Calculated properties

- Ru(0001)-(2×2) with 0.25 ML of O in hcp sites, surface Ru atom (bonded to O and 9 Ru, and to F of the adsorbate; 1.1 Å below the adsorbate-free surface's top heavy atom) beside reacted SF6 (split into F3S (with no bond to the surface) and 3 × F (on Ru)), surface concentration Γ = 0.99 nm⁻²: PBEsol ΔSCF on r2SCAN+rVV10 geometries (remark: its lab check passed, but had no case like this; other products may be lower) Ru 3d5/2 core-level binding energy relative to E_F (calibrated against one experimental peak) 280.20 eV, Ru 3d5/2 binding energy shift relative to the substrate peak 0.20 eV